Computed values

Within r²SCAN+D3(BJ)+SOC, C5H5Cl3Hf [P21/m] (at 1.5 GPa) is found to have a volume of 13.3 Å³ per atom.
Y2ScBiS6 [C2/m] (on the lattice of Y2LuScS6) was studied in PBEsol, where its mean distance to the nearest neighbour equals 2.602 Å and its mean distance from the Bi site to its 6 nearest neighbours equals 2.720 Å.
HfZrCu2Ga2 [P-6m2] (P-6m2 order with 75% unlike pairs) was studied in PBEsol (remark: doubtful: the cells may differ in a second way, such as a distortion that only some of them made, so their differences needn't come from the stated change), where its energy relative to the P-6m2 order with 50% unlike pairs equals -11.51 meV/atom.
Within r2SCAN, Ge5MgSe4Te2 [Pmm2] is found to have a reflectance at 589 nm of 54.36 %, a refractive index at 589 nm of 4.320, an extinction coefficient at 589 nm of 3.092, a refractive index at 193 nm of 0.967 and an extinction coefficient at 193 nm of 2.115.
Within GFN1-xTB (tight binding), zincblende BN (-2% biaxial strain in the (111) plane) is found to have a calculated band gap of 9.51 eV. In the lab, unstrained BN (zincblende, F-43m) shows a band gap of 6.4 eV (300 K).
Within HSE06, MnSe [P-3m1] (-1% biaxial strain in the (0001) plane) is found to have a magnetic moment of 0.00 μB per atom.
Zr2AlO [P63/mmc] (on the lattice of Ti2AlO) was studied in MACE-MPA-0 (machine-learned potential), where its elastic constant C44 equals 153.9 GPa, its Poisson's ratio (Hill average) equals 0.421, its longitudinal speed of sound in a polycrystal equals 7.068 km/s, its transverse speed of sound in a polycrystal equals 2.610 km/s and its elastic Debye temperature equals 376.1 K.
Within LDA+U, CuCrO2 [P63/mmc] (spins up-up-down-down) is found to have a magnetic moment of 0.00 μB per atom.
Within vdW-DF2, NaCl-type LuBi is found to have a density of states within about 0.4 eV of the Fermi level of 0.150 states/eV per atom.
Pb3F4Br2 [P-3m1] was studied in CAM-B3LYP, where its calculated smallest direct gap equals 7.252 eV.
B2PAs [R3m] was studied in PBEsol, where its volume equals 12.6 Å³ per atom.
Ba2TlSbO6 [P4/mmm] (P4/mmm order with 67% unlike pairs) was studied in r2SCAN, where its density equals 7.685 g/cm³ and its mean distance to the nearest neighbour equals 2.200 Å.
Zr2Ir2Cu [C2/c] was studied in PBEsol, where its volume equals 16.7 Å³ per atom.
Cu2ZnPbS4 [I-42m] was studied in r2SCAN, where its density of states within about 0.2 eV of the Fermi level equals 0.256 states/eV per atom.
TiS3 [P21/m] (+1.5% shear strain between [010] and [001]) was studied in rev-vdW-DF2, where its energy relative to the unstrained cell equals 0.273 meV/atom and its shear stress equals 0.330 GPa.
Mn2IrO4 [P2/m] was studied in v2-sregTM, where its largest spin moment on one atom equals 4.398 μB.
Within PET-OMat-S (machine-learned potential), Zr2SeS [Ama2] is found to have a formation energy of -1.34 eV per atom.
NbAu3 [Pmmn] was studied in HSE06, where its density of states within about 0.2 eV of the Fermi level equals 0.235 states/eV per atom, its shear modulus (Hill average) equals 66.74 GPa, its Young's modulus (Hill average) equals 178.8 GPa, its Poisson's ratio (Hill average) equals 0.340, its longitudinal speed of sound in a polycrystal equals 4.084 km/s and its transverse speed of sound in a polycrystal equals 2.013 km/s.
AmOCl [P4/nmm] (+2.25% uniaxial strain along [110]) was studied in PBEsol, where its mean transverse strain equals -0.714 %.
SrCuSF [P4/nmm] was studied in BLYP+D3(BJ) (remark: doubtful), where its hole mass (harmonic mean over directions) equals 0.963 m_e.
wurtzite CdSe [P63mc] (-2.4% uniaxial strain along [1-100]) was studied in OFR2, where its electron effective mass equals 0.08 electron masses. As measured, unstrained CdSe (P63mc) has an electron mass of 0.13 m_e (mean value).
CsScS2 [P63/mmc] was studied in HSE06, where its formation energy equals -1.90 eV per atom.
NbCu2Al [P4/mmm] was studied in PET-OMat-S (machine-learned potential), where its lowest optical phonon at the zone centre (negative if imaginary) equals 149.0 cm⁻¹.
InGa2 [I4/mmm] was studied in BEEF-vdW, where its formation energy equals 0.03 eV per atom.
Within r2SCAN, Ba3SrNi4O8 [Imm2] (+0.5% uniaxial strain along [001]) is found to have a lattice constant a of 5.661 Å, a lattice constant b of 9.465 Å, a lattice constant c of 9.138 Å, a density of 5.850 g/cm³, a mean distance to the nearest neighbour of 2.076 Å and a shortest distance from O to its first shell of neighbours of 1.875 Å.
Within HSE06, PtSnSe3 [C2/m] (+3.6% shear strain between [100] and [010]) is found to have a calculated band gap of 1.57 eV.
Cs3K3As2 [R-3m] was studied in MACE-MPA-0 (machine-learned potential), where its formation energy equals -0.16 eV per atom.
Within MACE-MPA-0 (machine-learned potential), Cu2HgSnS2Te2 [Fmm2] is found to have a bulk modulus of 46 GPa.
Within rVV10, FePt2Co [Pmmm] is found to have a density of states within about 0.2 eV of the Fermi level of 1.013 states/eV per atom, a mean Fermi velocity of 3.069 10⁵ m/s, a spin polarisation near the Fermi level of -59.95 %, a shear modulus (Hill average) of 88.49 GPa, a Young's modulus (Hill average) of 231.4 GPa and a largest spin moment on one atom of 3.023 μB.
Within LAK, Ni7CuN2 [P4/mmm] is found to have a magnetic moment of 0.35 μB per atom.
Within HSE06, SiTe2 [Pa-3] (remark: doubtful: it includes the strain energy of another functional's geometry) is found to have a formation energy of 0.26 eV per atom.
4H-Ge [P63/mmc] (+4.5% shear strain between [11-20] and [1-100]) was studied in HSE06, where its calculated smallest direct gap equals 0.302 eV.